Task: estimate the r2SCAN+D3(BJ) result for ordered ScTe$_{2.5}$S$_{0.5}$ in Cm (remark: doubtful: the cell and its end members may not have kept one structure).
Answer: enthalpy of mixing ΔH$_{mix}$ from the Cmcm end members ScTe$_{3}$ and ScS$_{3}$ 31.94 meV per atom

Task: estimate the OFR2 result for Sc4Te3S9 in Cm (remark: doubtful: it includes the strain energy of another functional's geometry).
Answer: enthalpy of mixing ΔH$_{mix}$ from the Cmcm end members ScTe$_{3}$ and ScS$_{3}$ -48.81 meV per atom